Task: estimate the r²SCAN result for lead tin titanium oxide (Pb₂SnTiO₆) in P4mm.
Answer: conduction-band effective mass 0.51 m₀

Task: estimate the optB86b-vdW result for strontium zirconium titanium oxide (SrZrTi₂O₇) in C2 (at the lattice parameters of CaZrTi₂O₇) (remark: doubtful).
Answer: conduction-band effective mass 2.31 m₀

In experiments on unstrained AuIn2 (Fm-3m), the band gap is 0 eV (a metal, no gap).
Q: What does SCAN+rVV10 give for AuIn2 in Fm-3m (+1.5% uniaxial strain along [111])?
A: The calculated electronic band gap is 0.00 eV.

Q: What does vdW-DF-C09 give for 1T-HfS2 in P-3m1 (+2% uniaxial strain along [0001], other dimensions held)?
A: The hole conductivity effective mass (directional harmonic mean) is 0.694 m₀, the E_strain is 1.171 meV/atom and the tension-positive uniaxial stress is 0.813 GPa.